hexagonal La2O3 in P-3m1, Si on La's site next to a vacancy of O, charge +2, at a 6-fold site of O, C1 but nearly Cs symmetry, atom: the defect's Si, with 4 O as neighbours / r2SCAN meta-GGA / ωE (stiffest axis, all other atoms clamped): 642 cm-1 / Einstein wavenumber along the intermediate principal axis (all other atoms fixed): 637 cm-1 / ν̃_E (softest axis, all other atoms fixed): 573 cm-1
α-quartz SiO2 in P3221, P on O's site, charge +1, C1 symmetry, atom: the defect's P, with 2 Si as neighbours / RPBE at r2SCAN's lattice (remark: the ground state's spin is unsure) / ωE (stiffest axis, all other atoms clamped): 424 cm-1
romarchite (tin(II) oxide), tin vacancy defect neighboring an interstitial hydrogen atom, charge -1, C1 but nearly Cs symmetry, atom: the defect's H, with 1 O as neighbours / r2SCAN meta-GGA / ωE (stiffest axis, all other atoms clamped): 3543 cm-1 / Einstein wavenumber along the intermediate principal axis (all other atoms fixed): 736 cm-1 / ν̃_E (softest axis, all other atoms fixed): 697 cm-1
cubic indium monophosphide in F-43m, cadmium substitutional on indium neighboring a silicon substitutional on indium, charge 0, Cs symmetry, atom: the defect's Si, with 4 P as neighbours / r2SCAN meta-GGA (remark: further local modes may be missing) / ωE (stiffest axis, all other atoms clamped): 353 cm-1 / Einstein wavenumber along the intermediate principal axis (all other atoms fixed): 336 cm-1 / ν̃_E (softest axis, all other atoms fixed): 333 cm-1
monoclinic gallium sesquioxide, silicon substitutional on gallium neighboring a zinc substitutional on gallium, charge 0, at a 4-fold site of Ga, C1 symmetry, atom: the defect's Si, with 4 O as neighbours / r2SCAN meta-GGA / ωE (stiffest axis, all other atoms clamped): 672 cm-1 / Einstein wavenumber along the intermediate principal axis (all other atoms fixed): 627 cm-1 / ν̃_E (softest axis, all other atoms fixed): 600 cm-1
HfZrO4 in Pc, S on O's site, polar orthorhombic phase, Hf and Zr in alternate (001) planes, charge +2, at a 3-fold site of O, C1 symmetry, atom: the defect's S, with 1 O, 2 Hf and 2 Zr as neighbours / r2SCAN meta-GGA / ωE (stiffest axis, all other atoms clamped): 516 cm-1 / Einstein wavenumber along the intermediate principal axis (all other atoms fixed): 407 cm-1 / ν̃_E (softest axis, all other atoms fixed): 308 cm-1
germanium-I, substitutional aluminum atom neighboring a substitutional nitrogen atom, at the measured lattice, charge -2, Cs symmetry, atom: the defect's N, with 1 Al and 2 Ge as neighbours / r2SCAN meta-GGA (remark: the cell may be too small) / ωE (stiffest axis, all other atoms clamped): 601 cm-1 / Einstein wavenumber along the intermediate principal axis (all other atoms fixed): 569 cm-1 / ν̃_E (softest axis, all other atoms fixed): 219 cm-1
diamond cubic Si in Fd-3m, S on Si's site next to Te on Si's site, charge +2, C3v symmetry, atom: the defect's S, with 3 Si as neighbours / RPBE at r2SCAN's lattice / Einstein wavenumber ν̃_E in the stiffest direction with the remaining atoms held fixed (supercell of 64 sites, one k-point): 309 cm-1
wurtzite AlN in P63mc, N on Al's site, charge +1, Cs symmetry, atom: the defect's N, with 3 N as neighbours / RPBE at r2SCAN's lattice / ωE (stiffest axis, all other atoms clamped): 659 cm-1
α-gallium mononitride, fluorine substitutional on nitrogen neighboring an iron substitutional on gallium, charge +2, Cs symmetry, atom: the defect's F, with 1 Fe and 3 Ga as neighbours / r2SCAN meta-GGA / ωE (stiffest axis, all other atoms clamped): 281 cm-1 / Einstein wavenumber along the intermediate principal axis (all other atoms fixed): 230 cm-1 / ν̃_E (softest axis, all other atoms fixed): 221 cm-1 / Einstein wavenumber ν̃_E in the stiffest direction with the remaining atoms held fixed (supercell of 72 sites, one k-point): 278 cm-1
zinc-blende AlAs in F-43m, O on As's site next to a vacancy of Al, charge 0, C3v symmetry, atom: the defect's O, with 3 Al as neighbours / r2SCAN meta-GGA (remark: the ground state's spin is unsure) / ωE (stiffest axis, all other atoms clamped): 429 cm-1 / Einstein wavenumber along the intermediate principal axis (all other atoms fixed): 429 cm-1 / ν̃_E (softest axis, all other atoms fixed): 317 cm-1
monoclinic zirconium(IV) oxide, nitrogen substitutional on oxygen neighboring an yttrium substitutional on zirconium, charge +3, at a 3-fold site of O, C1 symmetry, atom: the defect's N, with 2 O and 2 Zr as neighbours / r2SCAN meta-GGA / ωE (stiffest axis, all other atoms clamped): 915 cm-1 / Einstein wavenumber along the intermediate principal axis (all other atoms fixed): 753 cm-1 / ν̃_E (softest axis, all other atoms fixed): 306 cm-1
4H-carborundum, sulfur substitutional on carbon, 4H polytype, charge 0, Cs symmetry, atom: the defect's S, with 4 Si as neighbours / RPBE at r2SCAN's lattice / ωE (stiffest axis, all other atoms clamped): 400 cm-1
rutile germanium(IV) oxide, nitrogen substitutional on oxygen neighboring an interstitial hydrogen atom, charge 0, Cs symmetry, atom: the defect's H, with 1 N as neighbours / r2SCAN meta-GGA / ωE (stiffest axis, all other atoms clamped): 3305 cm-1 / Einstein wavenumber along the intermediate principal axis (all other atoms fixed): 1332 cm-1 / ν̃_E (softest axis, all other atoms fixed): 1026 cm-1
cubic gallium monoarsenide, magnesium substitutional on gallium neighboring a nitrogen substitutional on arsenic, charge -1, C3v symmetry, atom: the defect's N, with 3 Ga and 1 Mg as neighbours / r2SCAN meta-GGA / ωE (stiffest axis, all other atoms clamped): 474 cm-1 / Einstein wavenumber along the intermediate principal axis (all other atoms fixed): 474 cm-1 / ν̃_E (softest axis, all other atoms fixed): 450 cm-1
h-boron nitride, carbon substitutional on boron neighboring a silicon substitutional on boron, at the measured lattice, charge 0, C1 symmetry, atom: the defect's C, with 3 N as neighbours / RPBE / ωE (stiffest axis, all other atoms clamped): 1258 cm-1
C-type yttrium sesquioxide, nitrogen substitutional on oxygen neighboring a nitrogen substitutional on oxygen, charge +2, C2 symmetry, atom: the other of the defect's two N, with 1 N and 3 Y as neighbours / r2SCAN meta-GGA / ωE (stiffest axis, all other atoms clamped): 1029 cm-1 / Einstein wavenumber along the intermediate principal axis (all other atoms fixed): 393 cm-1 / ν̃_E (softest axis, all other atoms fixed): 240 cm-1
zinc-blende gallium monophosphide, nitrogen substitutional on phosphorus neighboring an oxygen substitutional on phosphorus, charge +1, Cs symmetry, atom: the defect's O, with 3 Ga as neighbours / r2SCAN meta-GGA / ωE (stiffest axis, all other atoms clamped): 406 cm-1 / Einstein wavenumber along the intermediate principal axis (all other atoms fixed): 400 cm-1 / ν̃_E (softest axis, all other atoms fixed): 261 cm-1
CuAu-I ordered In0.5Ga0.5As, silicon substitutional on indium, In and Ga in alternate (001) planes (the real alloy is mostly random), charge +1, D2d symmetry, atom: the defect's Si, with 4 As as neighbours / r2SCAN meta-GGA / ωE (stiffest axis, all other atoms clamped): 330 cm-1 / Einstein wavenumber along the intermediate principal axis (all other atoms fixed): 324 cm-1 / ν̃_E (softest axis, all other atoms fixed): 324 cm-1
baddeleyite-type hafnium(IV) oxide, silicon substitutional on hafnium neighboring a zirconium substitutional on hafnium, charge -1, C1 symmetry, atom: the defect's Si, with 3 O as neighbours / r2SCAN meta-GGA / ωE (stiffest axis, all other atoms clamped): 568 cm-1 / Einstein wavenumber along the intermediate principal axis (all other atoms fixed): 494 cm-1 / ν̃_E (softest axis, all other atoms fixed): 444 cm-1
disilicon dinitride oxide in Cmc21, aluminum substitutional on silicon neighboring a nitrogen vacancy defect, charge 0, C1 symmetry, atom: the defect's Al, with 1 O and 2 N as neighbours / PBEsol at r2SCAN's lattice / ωE (stiffest axis, all other atoms clamped): 624 cm-1
molybdenite (moly disulfide) in P63/mmc, fluorine substitutional on sulfur neighboring a nitrogen substitutional on sulfur, 2H polytype, at the measured lattice, charge 0, C3v symmetry, atom: the defect's F, with 3 Mo and 1 N as neighbours / r2SCAN meta-GGA / ωE (stiffest axis, all other atoms clamped): 409 cm-1 / Einstein wavenumber along the intermediate principal axis (all other atoms fixed): 212 cm-1 / ν̃_E (softest axis, all other atoms fixed): 210 cm-1
cubic Sc2O3 in Ia-3, Al on Sc's site next to a vacancy of Sc, charge 0, C1 symmetry, atom: the defect's O, with 1 O and 2 Sc as neighbours / r2SCAN meta-GGA / ωE (stiffest axis, all other atoms clamped): 826 cm-1 / Einstein wavenumber along the intermediate principal axis (all other atoms fixed): 274 cm-1 / ν̃_E (softest axis, all other atoms fixed): 252 cm-1
zinc-blende gallium(III) antimonide, silicon substitutional on antimony neighboring an interstitial hydrogen atom, charge 0, C3v symmetry, atom: the defect's H, with 1 Si and 1 Ga as neighbours / r2SCAN meta-GGA / ωE (stiffest axis, all other atoms clamped): 1878 cm-1 / Einstein wavenumber along the intermediate principal axis (all other atoms fixed): 428 cm-1 / ν̃_E (softest axis, all other atoms fixed): 426 cm-1